Simulation summary

ScNiAlN (P4/nmm) by HSE06 hybrid DFT (remark: doubtful: it includes the strain energy of another functional's geometry) => formation energy per atom -1.0 eV atom⁻¹